Ni on Ga's site in wurtzite GaN (P63mc) (charge 0, spin 3/2, about C3v symmetry, nucleus: Ga with 4 N at 1.95 Å, 5.18 Å from the atom with the most spin) was studied in PBEsol on HSE06 geometries, where its ⁶⁹Ga quadrupolar coupling constant C_Q equals 1.31 MHz and its integrated spin magnetization in the atom's Voronoi volume equals -0.001 electrons.